First-principles data

rutile ZnF$_2$ (#136) ((001) in-plane biaxial strain of +0.8%) was studied in PET-OMAD-S (machine-learned potential), where its lowest optical-branch frequency at the BZ center (negative for an imaginary mode) equals -53.72 cm-1.